According to HSE, Ca6S5Se (No. 12) (uniaxial strain ∥ [100]: -3%) has a calculated band gap of 3.13 eV. According to GGA-PBEsol, AlSb (P63/mmc) (remark: doubtful) has a density of electronic states g(E) within roughly 0.2 eV on either side of the Fermi level of 0.358 states/eV per atom.